First-principles data

At the DFT-PBEsol level, ordered W<sub>0.5</sub>Mo<sub>0.5</sub>Si<sub>2</sub> (space group #123) shows a resistivity times mean free path, ρλ (along c) of 41.76 10⁻¹⁶ Ω m². At the DFT-r2SCAN level, HfZn<sub>2</sub> (space group #164) shows a resistivity times mean free path, ρλ (along c) of 26.67 10⁻¹⁶ Ω m². At the DFT-PBEsol level, Ir<sub>3</sub>MgZr<sub>2</sub> (space group #123) shows a resistivity times mean free path, ρλ (along c) of 58.15 10⁻¹⁶ Ω m². At the DFT-r2SCAN level, Hf<sub>2</sub>RhTa<sub>3</sub> (space group #166) shows a resistivity times mean free path, ρλ (along c) of 16.41 10⁻¹⁶ Ω m². At the DFT-r2SCAN level, Al<sub>2</sub>Sc<sub>3</sub>Zn (space group #123) shows a resistivity times mean free path, ρλ (along c) of 28.23 10⁻¹⁶ Ω m². According to DFT-r2SCAN, AlCo<sub>2</sub>Ge<sub>2</sub> (space group #164) (same cell size and shape as Co<sub>2</sub>AlSi<sub>2</sub>) has a resistivity times mean free path, ρλ (along c) of 21.70 10⁻¹⁶ Ω m². According to DFT-PBEsol, PtZnSi (space group P4/nmm) has a resistivity times mean free path, ρλ (along c) of 12.83 10⁻¹⁶ Ω m². According to DFT-PBEsol, IrRuSi<sub>2</sub>Zr (space group #119) (same cell size and shape as ZrRuCoSi<sub>2</sub>) has a resistivity times mean free path, ρλ (along c) of 7.877 10⁻¹⁶ Ω m². At the DFT-r2SCAN level, MgYCu2Si2 (space group P-3m1) (on the lattice of MgYPt2Si2) shows a resistivity times mean free path, ρλ (along c) of 11.70 10⁻¹⁶ Ω m². According to DFT-r2SCAN, HfP<sub>2</sub>Si<sub>2</sub>Ta (space group #99) has a resistivity times mean free path, ρλ (along c) of 57.98 10⁻¹⁶ Ω m². According to DFT-PBEsol, Mg3AuZn2 (space group P4/mmm) has a resistivity times mean free path, ρλ (along c) of 10.04 10⁻¹⁶ Ω m². At the DFT-PBEsol level, P<sub>3</sub>Ta<sub>2</sub> (space group #187) (remark: doubtful) shows a resistivity times mean free path, ρλ (along c) of 26.51 10⁻¹⁶ Ω m². At the DFT-r2SCAN level, CaAl2SiSn (space group P3m1) shows a resistivity times mean free path, ρλ (along c) of 133.2 10⁻¹⁶ Ω m². At the DFT-r2SCAN level, AlIr (space group #156) shows a resistivity times mean free path, ρλ (along c) of 18.26 10⁻¹⁶ Ω m². According to DFT-PBEsol, AgGeY (space group #186) has a resistivity times mean free path, ρλ (along c) of 126.0 10⁻¹⁶ Ω m². At the DFT-PBEsol level, Zr2SiP3 (space group P-4m2) shows a resistivity times mean free path, ρλ (along c) of 78.86 10⁻¹⁶ Ω m². According to DFT-r2SCAN, In<sub>2</sub>Pd<sub>3</sub> (space group #164) has a resistivity times mean free path, ρλ (along c) of 11.69 10⁻¹⁶ Ω m². At the DFT-PBEsol level, InPtRhTi (space group #119) shows a resistivity times mean free path, ρλ (along c) of 18.53 10⁻¹⁶ Ω m², a Poisson's ratio (Hill average) of 0.336, a longitudinal speed of sound in a polycrystal of 4.927 km/s, a transverse speed of sound in a polycrystal of 2.448 km/s and an elastic Debye temperature of 327.5 K. According to DFT-r2SCAN, Al<sub>3</sub>IrNiRu (space group #156) (same cell size and shape as RuCoNiAl<sub>3</sub>) has a resistivity times mean free path, ρλ (along c) of 15.23 10⁻¹⁶ Ω m². At the DFT-r2SCAN level, Ba<sub>3</sub>InO (space group #221) (biaxially strained by +1% in the (001) plane) shows a resistivity times mean free path, ρλ (along c) of 16.59 10⁻¹⁶ Ω m², an energy relative to the unstrained cell of 1.122 meV/atom and a mean in-plane stress, positive in tension of 0.500 GPa. At the DFT-r2SCAN level, ThCr2Si2-type As<sub>2</sub>BaRu<sub>2</sub> (space group #139) shows a resistivity times mean free path, ρλ (along c) of 38.07 10⁻¹⁶ Ω m². According to DFT-r2SCAN, TaZr<sub>2</sub> (space group #139) has a resistivity times mean free path, ρλ (along c) of 7.951 10⁻¹⁶ Ω m². According to DFT-PBEsol, C<sub>2</sub>Hf<sub>3</sub> (space group #160) has a resistivity times mean free path, ρλ (along c) of 30.66 10⁻¹⁶ Ω m². At the DFT-PBEsol level, AlCuLaSi<sub>2</sub> (space group #107) (same cell size and shape as LaPtAlSi<sub>2</sub>) shows a resistivity times mean free path, ρλ (along c) of 44.23 10⁻¹⁶ Ω m².